Simulation summary

orthorhombic TaWV₂S₈ (Pmm2), Al atom occupying a vanadium lattice site (site 1 of 2), substitution level 1/4; PET-OMat-S (machine-learned potential) (remark: doubtful: it includes the strain energy of another functional's geometry); substitution energy E_sub 1.7 eV
tetragonal ScHf₄N₄ (I4/m), neutral missing N atom, 36-atom supercell, referenced to the pure elements; PET-MAD-S 1.6 (machine-learned potential); E_f 4.1 eV
Zn₂Ge₃O₈, (100)-cut slab, thickness ≈ 10 Å, indices referred to the ordered cell, Cu substituted for the outermost Zn; PBEsol; electron work function 6.2 eV
tetragonal Zn₂SnGeAs₄(100) (I4̄), thickness t = 11.5 Å; HSE06; surface energy γ 0.9 J/m²